Q: What does HSEsol give for Mg6SnAl in P4/mmm?
A: The electronic DOS in a window of about ±0.2 eV centered on the Fermi energy is 0.348 states/eV per atom.

Task: estimate the BLYP result for Bi2SbS2 in C2/m (on the lattice of Bi2AsS2).
Answer: electronic DOS in a window of about ±0.2 eV centered on the Fermi energy 0.053 states/eV per atom

Q: What does PBEsol give for PbLaN in P4/nmm?
A: The electronic DOS in a window of about ±0.2 eV centered on the Fermi energy is 0.724 states/eV per atom.

Task: estimate the rev-vdW-DF2 result for monoclinic MnRuBr$_{6}$ in C2/m, no. 12.
Answer: electronic DOS in a window of about ±0.2 eV centered on the Fermi energy 0.753 states/eV per atom, spin polarisation near the Fermi level -16.32 % and maximum site-projected spin moment 3.886 μB

Task: estimate the TASK result for tetragonal PbGe$_{7}$ in P$\bar{4}$m2, no. 115.
Answer: electronic DOS in a window of about ±0.2 eV centered on the Fermi energy 0.013 states/eV per atom

Q: What does r2SCAN+rVV10 give for trigonal CuZnO$_{2}$ in P3m1, no. 156 (-1% strain applied along the [1$\bar{1}$00] axis)?
A: The electronic DOS in a window of about ±0.2 eV centered on the Fermi energy is 0.659 states/eV per atom and the Fermi-surface average of v$_{F}$ is 2.228 10⁵ m/s.

Q: What does r2SCAN+rVV10 give for TaO2 in P-3m1?
A: The electronic DOS in a window of about ±0.2 eV centered on the Fermi energy is 0.700 states/eV per atom and the Fermi-surface average of v$_{F}$ is 3.123 10⁵ m/s.

Q: What does PBEsol give for trigonal Ti$_{4}$TaCrC$_{4}$ in P3m1, no. 156?
A: The electronic DOS in a window of about ±0.2 eV centered on the Fermi energy is 0.521 states/eV per atom and the spin polarisation near the Fermi level is -10.50 %.

Q: What does LDA give for tetragonal Ti$_{2}$Ag$_{3}$ in I4/mmm, no. 139 (under 5 GPa)?
A: The electronic DOS in a window of about ±0.2 eV centered on the Fermi energy is 1.257 states/eV per atom and the maximum site-projected spin moment is 0.000 μB.

Q: What does BLYP give for tetragonal V$_{4}$CrS$_{4}$ in I4/m, no. 87?
A: The electronic DOS in a window of about ±0.2 eV centered on the Fermi energy is 0.662 states/eV per atom.

Task: estimate the LDA result for Y2Mn3RuSi4 in P-4m2.
Answer: electronic DOS in a window of about ±0.2 eV centered on the Fermi energy 0.495 states/eV per atom, spin polarisation near the Fermi level -13.05 % and maximum site-projected spin moment 2.194 μB

Task: estimate the rMS-RPBEl result for Si2Ge in P63/mmc (on the lattice of Ni2Ge).
Answer: electronic DOS in a window of about ±0.2 eV centered on the Fermi energy 0.387 states/eV per atom

Q: What does r2SCAN give for rhombohedral MnFeF$_{6}$ in R$\bar{3}$, no. 148 (remark: not the ground state)?
A: The electronic DOS in a window of about ±0.2 eV centered on the Fermi energy is 0.243 states/eV per atom, the spin polarisation near the Fermi level is 96.84 % and the maximum site-projected spin moment is 4.112 μB.

Q: What does vdW-DF3-opt2 give for tetragonal VPd$_{7}$ in I4/mmm, no. 139 (remark: doubtful: the average over energy may be far from the value at the Fermi level itself, and can even change the other way)?
A: The electronic DOS in a window of about ±0.2 eV centered on the Fermi energy is 1.027 states/eV per atom.

Task: estimate the MS2 result for W in Fd-3m.
Answer: electronic DOS in a window of about ±0.2 eV centered on the Fermi energy 1.402 states/eV per atom

Q: What does r2SCAN give for orthorhombic PbSiC$_{2}$ in Pmm2, no. 25?
A: The electronic DOS in a window of about ±0.2 eV centered on the Fermi energy is 0.303 states/eV per atom.

Q: What does HSE06 give for hexagonal La$_{2}$AuZnSi$_{2}$ in P$\bar{6}$m2, no. 187?
A: The electronic DOS in a window of about ±0.2 eV centered on the Fermi energy is 0.607 states/eV per atom.

Q: What does PBEsol give for tetragonal CoCuAl in I4mm, no. 107 (under 8 GPa)?
A: The electronic DOS in a window of about ±0.2 eV centered on the Fermi energy is 0.475 states/eV per atom and the Fermi-surface average of v$_{F}$ is 3.877 10⁵ m/s.

Q: What does r2SCAN give for monoclinic Ca$_{5}$Pt$_{4}$ in C2/m, no. 12 (+1.5% isotropic strain within the (001) plane) (remark: doubtful: the k-mesh, or the interpolation on it, may be too coarse)?
A: The electronic DOS in a window of about ±0.2 eV centered on the Fermi energy is 0.257 states/eV per atom.

Q: What does LDA give for tetragonal Hf$_{2}$Pt$_{2}$Co$_{2}$ZnGa in P$\bar{4}$m2, no. 115?
A: The electronic DOS in a window of about ±0.2 eV centered on the Fermi energy is 0.788 states/eV per atom, the spin polarisation near the Fermi level is -23.98 % and the maximum site-projected spin moment is 0.579 μB.

Task: estimate the LDA result for PdAuIn in I4mm (-2.25% uniaxial strain along [001]).
Answer: electronic DOS in a window of about ±0.2 eV centered on the Fermi energy 0.377 states/eV per atom and Fermi-surface average of v$_{F}$ 9.959 10⁵ m/s

Task: estimate the TASK result for tetragonal Lu$_{2}$Ni$_{4}$InSi$_{3}$ in P$\bar{4}$m2, no. 115.
Answer: electronic DOS in a window of about ±0.2 eV centered on the Fermi energy 0.472 states/eV per atom

Q: What does LDA give for trigonal V$_{3}$Se$_{2}$Te$_{4}$ in P3m1, no. 156 (remark: doubtful: the smearing may have much effect on the result)?
A: The electronic DOS in a window of about ±0.2 eV centered on the Fermi energy is 0.923 states/eV per atom, the spin polarisation near the Fermi level is -14.55 % and the maximum site-projected spin moment is 0.586 μB.

Q: What does LAK give for rhombohedral BaSrRhPb in R3m, no. 160?
A: The electronic DOS in a window of about ±0.2 eV centered on the Fermi energy is 0.999 states/eV per atom.

Task: estimate the vdW-DF-cx result for monoclinic Sb$_{3}$S$_{4}$ in C2/m, no. 12.
Answer: electronic DOS in a window of about ±0.2 eV centered on the Fermi energy 0.237 states/eV per atom

Task: estimate the optB88-vdW result for triclinic ZnSnGePAs in P1, no. 1 (+1% isotropic strain within the (001) plane).
Answer: electronic DOS in a window of about ±0.2 eV centered on the Fermi energy 0.035 states/eV per atom

Q: What does vdW-DF-cx give for trigonal RuRh$_{2}$Al$_{3}$ in P$\bar{3}$m1, no. 164 (in the unit cell of RuNi$_{2}$Al$_{3}$)?
A: The electronic DOS in a window of about ±0.2 eV centered on the Fermi energy is 0.178 states/eV per atom.

Q: What does r2SCAN give for tetragonal LaAgIn$_{5}$ in P4/mmm, no. 123 (-0.75% isotropic strain within the (001) plane)?
A: The electronic DOS in a window of about ±0.2 eV centered on the Fermi energy is 0.408 states/eV per atom, the energy difference ΔE with respect to the unstrained lattice is 0.446 meV atom⁻¹ and the mean in-plane stress σ$_{∥}$ (positive = tensile) is -0.468 GPa.

Q: What does MS0 give for monoclinic SnBiS in C2/m, no. 12?
A: The electronic DOS in a window of about ±0.2 eV centered on the Fermi energy is 0.229 states/eV per atom.

Task: estimate the r2SCAN result for trigonal Co$_{2}$PtCu$_{4}$Al$_{3}$ in P3m1, no. 156.
Answer: electronic DOS in a window of about ±0.2 eV centered on the Fermi energy 0.455 states/eV per atom, spin polarisation near the Fermi level -21.81 % and maximum site-projected spin moment 1.803 μB

Q: What does MS-PBEl give for orthorhombic V$_{2}$CoSn in Immm, no. 71 (in the unit cell of V$_{2}$CoGa)?
A: The electronic DOS in a window of about ±0.2 eV centered on the Fermi energy is 0.730 states/eV per atom and the Fermi-surface average of v$_{F}$ is 3.097 10⁵ m/s.

Q: What does vdW-DF-cx give for CsCl-type LaSb?
A: The electronic DOS in a window of about ±0.2 eV centered on the Fermi energy is 0.905 states/eV per atom and the Fermi-surface average of v$_{F}$ is 3.421 10⁵ m/s.